Computed values

Within PBEsol ΔSCF on HSE06 geometries, a Si atom (bonded to 4 O at 1.61 to 1.73 Å; 2.9 Å from the defect's centre; 0.3 Å into the amorphous SiO2 from the interface) at an O vacancy (charge +2; 1.3 Å into the amorphous SiO2 from the interface) in a stack of amorphous-SiO₂/β-Ga₂O₃(2̄01) stack (remark: atoms' shifts narrowly missed their lab check; one small model of the interface; includes a wider rearrangement of the stack; atoms move off their sites; the frozen core made Si's shifts 12% too large in test molecules) is found to have a core-level Si 2p binding-energy shift (relative to the same atom without the defect) of 0.68 eV, an initial-state part of the Si 2p shift (relative to the same atom without the defect) of 0.81 eV and a final-state (screening) part of the Si 2p shift (relative to the same atom without the defect) of -0.13 eV. Within HSE06 ΔSCF, a Si atom (bonded to 3 O at 1.64 to 1.66 Å and 1 Si at 2.51 Å; 1.3 Å from the defect's centre; 3.7 Å into the amorphous SiO2 from the interface) at an O vacancy (charge 0; 4.5 Å into the amorphous SiO2 from the interface) in a stack of SiO₂ on (001)-oriented Si₀.₅Ge₀.₅ strained to match the silicon lattice (remark: atoms' shifts narrowly missed their lab check; one small model of the interface; the alloy is an ordered stand-in; the frozen core made Si's shifts 12% too large in test molecules) is found to have a core-level Si 2p binding-energy shift (relative to the same atom without the defect) of -0.56 eV. A Si atom (bonded to 4 O at 1.60 to 1.65 Å; 3.1 Å from the defect's centre; 1.7 Å into the amorphous SiO2 from the interface) at interstitial H (charge -1; 1.1 Å into the orthorhombic HfO2 from the interface) in a stack of orthorhombic HfO₂(100)/amorphous SiO₂ stack was studied in PBEsol ΔSCF on HSE06 geometries (remark: atoms' shifts narrowly missed their lab check; one small model of the interface; the frozen core made Si's shifts 12% too large in test molecules), where its core-level Si 2p binding-energy shift (relative to the same atom without the defect) equals -0.30 eV, its initial-state part of the Si 2p shift (relative to the same atom without the defect) equals -0.30 eV and its final-state (screening) part of the Si 2p shift (relative to the same atom without the defect) equals 0.00 eV. Within PBEsol ΔSCF on HSE06 geometries, a Si atom (bonded to 1 H at 1.47 Å and 3 Si at 2.32 to 2.33 Å; bonded to the added H; 2.1 Å into the Si from the interface) at a Si vacancy with added 4 H (charge 0; 3.4 Å into the Si from the interface) in a stack of SiO₂ on (001) silicon (model 3) (remark: atoms' shifts narrowly missed their lab check; one small model of the interface; the frozen core made Si's shifts 12% too large in test molecules) is found to have a core-level Si 2p binding-energy shift (relative to the same atom without the defect) of -0.06 eV, an initial-state part of the Si 2p shift (relative to the same atom without the defect) of -0.29 eV and a final-state (screening) part of the Si 2p shift (relative to the same atom without the defect) of 0.23 eV. A Si atom (bonded to 1 H at 1.74 Å and 4 C at 1.89 to 1.97 Å; bonded to the added H; 3.7 Å into the 4H-SiC from the interface) at interstitial H (charge -1; 3.7 Å into the 4H-SiC from the interface) in a stack of model of the nitrided SiO₂–4H-SiC(112̄0) interface was studied in HSE06 ΔSCF (remark: atoms' shifts narrowly missed their lab check; one small model of the interface; the frozen core made Si's shifts 12% too large in test molecules), where its core-level Si 2p binding-energy shift (relative to the same atom without the defect) equals -0.64 eV. Within r2SCAN ΔSCF on HSE06 geometries, a Si atom (bonded to 1 N at 1.63 Å, 1 H at 1.83 Å and 2 Si at 2.41 to 2.48 Å; bonded to the added H; 0.6 Å into the Si from the interface) at interstitial H (charge +1; 2.2 Å into the Si from the interface) in a stack of Si₃N₄ layer on the (001) surface of silicon (remark: atoms' shifts narrowly missed their lab check; one small model of the interface; the frozen core made Si's shifts 12% too large in test molecules) is found to have a core-level Si 2p binding-energy shift (relative to the same atom without the defect) of 1.00 eV. Within PBEsol ΔSCF on r2SCAN geometries, a Si atom (bonded to 3 O at 1.65 to 1.70 Å and 1 Si at 2.41 Å; 1.2 Å from the defect's centre; 5.1 Å into the amorphous SiO2 from the electrode's outer plane) at an O vacancy (3.9 Å into the amorphous SiO2 from the electrode's outer plane) in a stack of TaN(001)/amorphous SiO₂/TaN(001) with an excess of 4.0 O atoms nm⁻² (remark: atoms' shifts narrowly missed their lab check; one small model of the interface; the shift's zero is unsure by a few tenths of an eV; the frozen core made Si's shifts 12% too large in test molecules) is found to have a core-level Si 2p binding-energy shift (relative to the mean line 3 to 5.5 Å from the metal in the amorphous SiO2 without the defect) of -1.06 eV, an initial-state part of the Si 2p shift (relative to the mean line 3 to 5.5 Å from the metal in the amorphous SiO2 without the defect) of -0.40 eV and a final-state (screening) part of the Si 2p shift (relative to the mean line 3 to 5.5 Å from the metal in the amorphous SiO2 without the defect) of -0.66 eV. A Si atom (bonded to 3 N at 1.72 to 1.79 Å and 1 Si at 2.29 Å; bonded to the added Si; 6.2 Å into the amorphous Si3N4 from the interface) at interstitial Si (charge -2; 5.8 Å into the amorphous Si3N4 from the interface) in a stack of SiO₂/Si₃N₄ interface was studied in r2SCAN ΔSCF on HSE06 geometries (remark: atoms' shifts narrowly missed their lab check; one small model of the interface; includes a wider rearrangement of the stack; a bond of the stack has broken; the frozen core made Si's shifts 12% too large in test molecules), where its core-level Si 2p binding-energy shift (relative to the same atom without the defect) equals -1.69 eV. Within HSE06 ΔSCF, a Si atom (bonded to 1 F at 1.57 Å and 3 O at 1.60 to 1.61 Å; bonded to the added F; 5.6 Å into the amorphous SiO2 from the other interface) at an O vacancy with added F (charge +1; 5.7 Å into the amorphous SiO2 from the interface) in a stack of a-SiO₂/a-InGaZnO₄ stack (remark: atoms' shifts narrowly missed their lab check; one small model of the interface; the frozen core made Si's shifts 12% too large in test molecules) is found to have a core-level Si 2p binding-energy shift (relative to the same atom without the defect) of 0.51 eV. Within HSE06 ΔSCF, a Si atom (bonded to 3 O at 1.62 to 1.65 Å and 1 Si at 2.36 Å; 1.2 Å from the defect's centre; 5.0 Å into the amorphous SiO2 from the interface at the N face (000-1) of GaN) at an O vacancy (charge 0; 4.1 Å into the amorphous SiO2 from the interface at the N face (000-1) of GaN) in a stack of SiO₂/GaN (polar faces) (remark: atoms' shifts narrowly missed their lab check; one small model of the interface; the frozen core made Si's shifts 12% too large in test molecules) is found to have a core-level Si 2p binding-energy shift (relative to the mean line inside the amorphous SiO2 without the defect) of -0.89 eV. A Si atom (bonded to 3 O at 1.65 to 1.66 Å and 1 Si at 2.42 Å; 1.4 Å from the defect's centre; 3.3 Å into the amorphous SiO2 from the interface) at an O vacancy (charge 0; 2.7 Å into the amorphous SiO2 from the interface) in a stack of amorphous SiO₂ film on a monolayer of MoS₂ was studied in r2SCAN ΔSCF on HSE06+D3(BJ) geometries (remark: atoms' shifts narrowly missed their lab check; one small model of the interface; the frozen core made Si's shifts 12% too large in test molecules), where its core-level Si 2p binding-energy shift (relative to the same atom without the defect) equals -0.73 eV. Within PBEsol ΔSCF on r2SCAN geometries, Mg on Al's site next to Si on Al's site in wurtzite AlN (P63mc) (charge 0, atom: Si with 4 N at 1.73 to 1.79 Å, part of the defect) (remark: such values missed their lab check; the frozen core may make Si's shifts 10 to 20% too large) is found to have a core-level Si 2p binding-energy shift (relative to Si on Al's site at charge +1) of -0.62 eV. Within HSE06 ΔSCF, a Si atom (bonded to 1 O at 1.62 Å and 3 Si at 2.32 to 2.35 Å; bonded to the added O; 4.7 Å into the Si from the Si/SiO2 interface at the channel's upper face) at interstitial O (charge 0; 3.5 Å into the Si from the Si/SiO2 interface at the channel's upper face) in a stack of HfO2/SiO2 on Si(001) (remark: atoms' shifts narrowly missed their lab check; one small model of the interface; the frozen core made Si's shifts 12% too large in test molecules) is found to have a core-level Si 2p binding-energy shift (relative to the same atom without the defect) of 0.52 eV. A Si atom (bonded to 2 H at 1.48 to 1.49 Å, 1 O at 1.64 Å and 1 Ge at 2.38 Å; bonded to the added H; 0.2 Å into the amorphous SiO2 from the Si0.75Ge0.25/SiO2 interface at the channel's lower face) at interstitial H (charge 0; spin moment 1 μB; 1.4 Å into the amorphous SiO2 from the Si0.75Ge0.25/SiO2 interface at the channel's lower face) in a stack of HfO₂/SiO₂/Si₀.₇₅Ge₀.₂₅(001) (channel strained to Si) was studied in r2SCAN ΔSCF on HSE06 geometries (remark: atoms' shifts narrowly missed their lab check; one small model of the interface; the alloy is an ordered stand-in; the mean of any spin-split line; the frozen core made Si's shifts 12% too large in test molecules), where its core-level Si 2p binding-energy shift (relative to the same atom without the defect) equals 0.17 eV. A Si atom (bonded to 2 O at 1.65 to 1.68 Å, 1 N at 1.79 Å and 1 Si at 2.43 Å; 2.1 Å from the defect's centre; 1.5 Å into the amorphous Si4O5N2 from the interface) at an O vacancy with added H (charge +1; 0.1 Å into the Si from the interface) in a stack of Si₄O₅N₂ layer on the (001) surface of silicon was studied in PBEsol ΔSCF on HSE06 geometries (remark: atoms' shifts narrowly missed their lab check; one small model of the interface; the frozen core made Si's shifts 12% too large in test molecules), where its core-level Si 2p binding-energy shift (relative to the same atom without the defect) equals -0.36 eV, its initial-state part of the Si 2p shift (relative to the same atom without the defect) equals 0.33 eV and its final-state (screening) part of the Si 2p shift (relative to the same atom without the defect) equals -0.69 eV. A Si atom (bonded to 4 O at 1.53 to 1.78 Å; 2.6 Å from the defect's centre; 3.3 Å into the amorphous SiO2 from the interface) at an O vacancy (charge +2; 3.0 Å into the amorphous SiO2 from the interface) in a stack of orthorhombic Hf₀.₅Zr₀.₅O₂(100)/amorphous SiO₂ stack was studied in r2SCAN ΔSCF on HSE06 geometries (remark: atoms' shifts narrowly missed their lab check; one small model of the interface; the alloy is an ordered stand-in; the frozen core made Si's shifts 12% too large in test molecules), where its core-level Si 2p binding-energy shift (relative to the mean line inside the amorphous SiO2 without the defect) equals 1.82 eV. A Si atom (bonded to 1 B at 2.04 Å and 3 Si at 2.35 to 2.37 Å; bonded to the added B; 1.8 Å into the Si from the interface) at a Si dangling bond (backed by two Si and one O) with B in place of the Si (charge 0; 1.1 Å into the Si from the interface) in a stack of HfO₂ layer on the (001) surface of silicon was studied in HSE06 ΔSCF (remark: atoms' shifts narrowly missed their lab check; one small model of the interface; the frozen core made Si's shifts 12% too large in test molecules), where its core-level Si 2p binding-energy shift (relative to the same atom without the defect) equals -0.03 eV. Within PBEsol ΔSCF on HSE06 geometries, a Si atom (bonded to 4 O at 1.59 to 1.63 Å; bonded to the added O; 4.3 Å into the amorphous SiO2 from the interface) at a Si dangling bond (backed by three O) with added OH (charge 0; 4.5 Å into the amorphous SiO2 from the interface) in a stack of SiO₂ on (110)-oriented Si₀.₇₅Ge₀.₂₅ strained to match the silicon lattice (remark: atoms' shifts narrowly missed their lab check; one small model of the interface; the frozen core made Si's shifts 12% too large in test molecules) is found to have a core-level Si 2p binding-energy shift (relative to the same atom without the defect) of 0.22 eV, an initial-state part of the Si 2p shift (relative to the same atom without the defect) of 0.13 eV and a final-state (screening) part of the Si 2p shift (relative to the same atom without the defect) of 0.09 eV. Within PBEsol ΔSCF on r2SCAN geometries, a Si atom (bonded to 4 O at 1.57 to 1.67 Å; 3.0 Å from the defect's centre; 4.5 Å into the amorphous SiO2 from the electrode's outer plane) at Mg on Si's site (3.2 Å into the amorphous SiO2 from the electrode's outer plane) in a stack of sandwich of non-crystalline SiO₂ between molybdenum (110) slabs enriched in oxygen by 1.8 atoms per nm² (remark: atoms' shifts narrowly missed their lab check; one small model of the interface; the stack has a lower, rebuilt form; includes a wider rearrangement of the stack; the frozen core made Si's shifts 12% too large in test molecules) is found to have a core-level Si 2p binding-energy shift (relative to the same atom without the defect) of -0.48 eV, an initial-state part of the Si 2p shift (relative to the same atom without the defect) of -0.74 eV and a final-state (screening) part of the Si 2p shift (relative to the same atom without the defect) of 0.26 eV.